DFT results

crystal, space group, theory, frequency of the lowest Γ-point optical mode (negative values denote imaginary frequencies) [cm⁻¹]
HfSnS2Se2, P3m1, PBE+D3(BJ), 23.95